r2SCAN+rVV10 gives tetragonal HgAg2SiTe4 (space group I-42m, No. 121) a formation energy from the elements of -0.10 eV/atom.

r2SCAN+rVV10 predicts that monoclinic CdC6O2N10H8 (space group P2_1/c, No. 14) has a formation energy from the elements of -0.21 eV/atom.

r²SCAN predicts that orthorhombic PtMo5Ta6 (space group Immm, No. 71) has a formation energy from the elements of -0.31 eV/atom.

r²SCAN gives orthorhombic La3As2S (space group Immm, No. 71) a formation energy from the elements of -2.06 eV/atom.